Computed values

When Br5 Cs1 In1 Rb1 [No. 47] is calculated with DFT (r2SCAN), the cell volume per atom is 40.5 A^3/atom.
We ran DFT-PBEsol on Ba1 Ga3 Zn1 [No. 107] and found that its cell volume per atom is 21.4 A^3/atom.
We ran DFT (LDA) on Au1 Pd3 W2 [No. 25] (ε_[001] = +1.6%, uniaxial) and found that its DOS within ~0.2 eV of EF is 0.540 states/eV per atom.
We ran mBEEF on Li2PbF6 [P-31m] and found that its average electron effective mass is 0.96 mₑ.
When MgCuIn [F-43m] is calculated with DFT (LDA), the minimum optical phonon frequency ω_min at the Γ point (imaginary modes negative) is 161.5 cm^-1.
We ran DFT (r2SCAN) on Al1 N1 Sc2 Ti1 [No. 123] and found that its DOS within ~0.2 eV of EF is 0.644 states/eV per atom, its ħω_p (directional average) is 3.714 eV, its basal-plane Drude plasma energy ħω_p is 3.692 eV, its c-axis Drude plasma frequency is 3.756 eV, its directionally averaged resistivity–mean free path product is 13.11 10⁻¹⁶ Ω m² and its (ρλ)_ab is 13.26 10⁻¹⁶ Ω m².
We ran vdW-DF3-opt1 on As2 Cu1 Ga3 Se2 [No. 115] and found that its calculated VBM–CBM gap is 0.00 eV.
When Au1 Cu1 Pd1 Zn1 [No. 47] is calculated with DFT (LDA), the DOS within ~0.2 eV of EF is 0.180 states/eV per atom and the average vF is 7.597 10⁵ m/s.
We ran TPSSh on Ba1 Hf1 O8 V2 [No. 164] (+2% (10-10) biaxial strain, out-of-plane dimension fixed) and found that its calculated minimum direct band gap is 4.075 eV.
We ran PET-MAD-S 1.6 (machine-learned potential) on Ca4P2IBr [P2/m] and found that its bulk modulus K is 36 GPa.
We ran hybrid DFT (HSE06) on In1 P1 S3 Se1 [No. 1] (ε_[001] = -1.5%, uniaxial) and found that its calculated VBM–CBM gap is 3.18 eV.
When Mo1 O3 [No. 167] is calculated with DFT (LDA) (remark: doubtful: it includes the strain energy of another functional's geometry), the ΔEf is -2.21 eV per atom. As measured, Mo1 O3 (orthorhombic Mo1 O3 type, Pnma) has a formation enthalpy of -180.3 kcal/mol, or -1.955 eV/atom (298 K).